Simulation summary

Formula, Symmetry, Functional, Mean Gd spin magnetic moment including the spin polarization it induces [μB], Mean Fe spin magnetic moment including the spin polarization it induces [μB]
rubidium gadolinium iron oxide (RbGdFeO3), "P21/m, monoclinic", r²SCAN, 6.97, 3.9